| Crystal | Symmetry | System | Functional | Remark | Step formation energy per period [meV] | Step formation energy per length [meV/Å] |
|---|---|---|---|---|---|---|
| cubic Ir | Fm-3m, #225 | [011] step on the (100) surface, no reconstruction, monolayer-high, from the (11 -1 1) vicinal surface with 14.9 Å wide terraces | r2SCAN+rVV10 on rescaled PBEsol geometries | this method missed its lab check; not converged with the slab's thickness or the k-mesh | 207 | 76.0 |